According to r2SCAN, heazlewoodite (Ni3S2) has an energy of formation of -0.45 eV per atom. As measured, Ni3S2 (R32) has a formation enthalpy of -48.5 kcal/mol (heazlewoodite).

At the r2SCAN level, orthorhombic Cs2Ag2ZnHgSe4 (C222) shows an energy of formation of -0.74 eV per atom.